Simulation summary

ordered Al0.5Ga1.5Te3 (space group No. 1) | PBEsol | lowest optical phonon at the zone centre (negative if imaginary) 35.83 cm⁻¹